LDA gives TiTaSiGe [Pmm2, orthorhombic] a density of states within about 0.2 eV of the Fermi level of 0.550 states/eV per atom.

PET-MAD-S 1.6 (machine-learned potential) gives CaMgTe2 (calcium magnesium telluride) [P3m1, trigonal] (+1.2% biaxial strain in the (0001) plane) a volume of 39.2 Å³/atom.

PBE predicts that CoPt3GeSi3 [Pm] (-2% biaxial strain in the (010) plane) has a theoretical band gap of 0.00 eV.

MACE-MPA-0 (machine-learned potential) gives intermetallic Zr2FeCo3 [R-3m, rhombohedral] a formation energy of -0.31 eV/atom.

PBEsol gives PdNi2 [P-3m1] (+2% uniaxial strain along [0001]) a lattice constant a of 2.588 Å, a lattice constant c of 6.290 Å, a density of 10.19 g/cm³, a mean distance to the nearest neighbour of 2.490 Å, a shortest distance from Pd to its first shell of neighbours of 2.588 Å and a longest distance from Pd to its first shell of neighbours of 2.643 Å.

LDA gives K2CdZnAs2 (potassium cadmium zinc arsenide) [P-6m2, hexagonal] a volume of 26.4 Å³/atom.

LDA gives BaCoPtAs2 [I-4m2] (remark: not the ground state) a density of states within about 0.2 eV of the Fermi level of 0.765 states/eV per atom, a spin polarisation near the Fermi level of 1.18 % and a largest spin moment on one atom of 0.960 μB.

PET-MAD-S 1.6+D3(BJ) (machine-learned potential) gives LiLaBr4 (lithium lanthanum bromide) [R-3m, rhombohedral] (remark: without LO-TO splitting) a highest zone-center phonon frequency of 173 cm-1.

HSE06 gives a sheet of Hf2Ti2S4TeSe3 (remark: doubtful) an electron affinity of 5.14 eV.

LAK gives TiVSi2 [Cmmm] (remark: doubtful) a mean Fermi velocity of 3.895 10⁵ m/s.

HSE03 predicts that BiGe2SbTe5 [P3m1, trigonal] has a theoretical band gap of 0.73 eV.

B3LYP gives HgZn2SeTe2 [P3m1, trigonal] (at 4 GPa) a theoretical smallest direct gap of 0.961 eV.

PET-OMat-S (machine-learned potential) gives intermetallic RuCuAl4 [P4/nmm, tetragonal] (-1% biaxial strain in the (001) plane) a volume of 16.4 Å³/atom.

PBEsol predicts that In3BP4 [Pmmm, orthorhombic] has a density of 5.261 g/cm³, a mean distance to the nearest neighbour of 2.530 Å, a lattice constant a of 3.042 Å, a lattice constant b of 4.586 Å, a lattice constant c of 10.84 Å and a mean distance from the B site to its 8 nearest neighbours of 2.394 Å.

PBEsol predicts that BaEuNi4P4 [C2/m] (+2.4% biaxial strain in the (100) plane) has a longest distance from P to its first shell of neighbours of 2.323 Å and a strain normal to the (100) plane of -4.197 %.

r2SCAN gives intermetallic AgGa [Pm-3m, cubic] a density of states within about 0.2 eV of the Fermi level of 0.345 states/eV per atom and a mean Fermi velocity of 12.16 10⁵ m/s.

LDA predicts that WMoC2 (tungsten molybdenum carbide) [P63/mmc, hexagonal] (+1.5% biaxial strain in the (0001) plane) has a density of states within about 0.2 eV of the Fermi level of 0.318 states/eV per atom.

LDA predicts that Ge3Si3N8 [R3] (+1.6% biaxial strain in the (0001) plane) has a mean electron effective mass of 0.38 m_e.

LAK predicts that SnGeSi [Imm2, orthorhombic] (+3% uniaxial strain along [100]) (remark: doubtful: the gap is so narrow that the bands may be crossed or inverted) has a theoretical smallest direct gap of 0.098 eV.

LDA gives Cd6ZnS7 (cadmium zinc sulfide) [I-4m2, tetragonal] (-1% biaxial strain in the (110) plane) a volume of 23.1 Å³/atom.

PBE gives SnPbSi2P2As2 [Cm, monoclinic] a theoretical band gap of 0.00 eV.

PBEsol predicts that intermetallic AuAg2Pb2 [Cmce, orthorhombic] has a density of 12.37 g/cm³, a mean distance to the nearest neighbour of 2.856 Å, a lattice constant a of 10.42 Å, a lattice constant b of 8.273 Å, a lattice constant c of 5.154 Å and a mean distance from the Pb site to its 9 nearest neighbours of 3.190 Å.

optB88-vdW predicts that zinc-blende SiGe [F-43m] has a shear modulus (Hill average) of 55.94 GPa, a Young's modulus (Hill average) of 132.9 GPa, an energy relative to the Cm structure of 20.02 meV/atom, a Poisson's ratio (Hill average) of 0.188 and a Vickers hardness (empirical estimate) of 8.447 GPa.

PBE+D3(BJ) gives PtAs2 (platinum arsenide) [I4/mmm, tetragonal] a density of 10.97 g/cm³, a mean distance to the nearest neighbour of 2.709 Å, a lattice constant a of 3.032 Å, a lattice constant c of 11.36 Å and a mean distance from the As site to its 4 nearest neighbours of 2.709 Å. Measurements on PtAs2 (sperrylite, Pa-3) find a density of 10.58 g/cm³ (natural crystal).